DFT results

Ba4SrMn2O9 (space group P321, No. 150) | hybrid DFT (HSE06) | theoretical band-gap energy: 4.0 eV